PBE run on La-Co-Sn compound LaCoSn (space group Pnma, no. 62), no spin finished: ΔE_f = -0.45 eV/atom
r2SCAN+rVV10 run on Li2SnS3 (space group C2/m) finished: ΔE_f = -1.07 eV/atom